| Compound | Space group | Case | Method | Remark | Electron effective mass m* [m_e] |
|---|---|---|---|---|---|
| Rb-Li-Ac-Bi compound RbLi₂AcBi₂ | P3̄m1 | - | BEEF-vdW | - | 0.62 |
| Ra₄TeSH₄ | Cmmm | - | DFT (PBEsol) | - | 0.35 |
| ZnGa₂SiAs₄ | I4̄2m | - | rSCAN | doubtful | 0.08 |
| W2S3Te | Cm | - | DFT-LDA | - | 0.49 |
| Ag2CdGeTeS3 | P1 | - | DFT (PBEsol) | - | 0.09 |
| Al₂SeS₂ | Cc | - | r2SCAN meta-GGA | - | 0.40 |
| HfZr₂S₃Se₃ | R3 | two-dimensional crystal, 1-layer slab | r²SCAN+D3(BJ) | - | 0.46 |
| ordered In₀.₇₅Ga₀.₂₅Te₀.₅S₀.₅ | Pm | - | r2SCAN meta-GGA | - | 0.16 |
| Hf₃S₂Se₂Te₂ | C2 | two-dimensional crystal, 1-layer slab | rev-vdW-DF2 | - | 0.33 |
| InGaS₂Se | Cm | - | r²SCAN+SOC | - | 0.21 |
| Na2Li2PbSb2 | R-3m | - | HISS+SOC | - | 0.30 |
| Cs₂I₃BrF₂ | I4mm | - | mTASK | - | 0.64 |
| ordered PtSe₀.₂₅S₁.₇₅ | Pm | - | rev-vdW-DF2 | doubtful | 0.47 |
| HgB₂SnO₆ | R3̄ | - | DFT (PBEsol) | - | 0.41 |
| Ba₄As₂Se | Fd3̄m | - | DFT (PBEsol) | - | 0.39 |
| HgAl₂Ga₂Sb₄Te | Pm | - | r2SCAN meta-GGA | - | 0.13 |